crystal, space group, case, functional, remark, result
Ru3Rh, P-6m2, -0.5% biaxial strain in the (0001) plane, GGA-PBEsol, -, "density of states within about 0.2 eV of the Fermi level 0.836 states/eV per atom; mean Fermi velocity 5.515 10⁵ m/s; energy relative to the unstrained cell 1.505 meV/atom; mean in-plane stress, positive in tension -3.607 GPa"
L12 Ni3Ge, Pm-3m, -, LDA, doubtful, density of states within about 0.2 eV of the Fermi level 0.463 states/eV per atom
hexagonal HfB2, -, -, GGA-PBE, -, density of states within about 0.2 eV of the Fermi level 0.100 states/eV per atom
alpha′-Ag3In, Pm-3m, -, rVV10, doubtful, density of states within about 0.2 eV of the Fermi level 0.323 states/eV per atom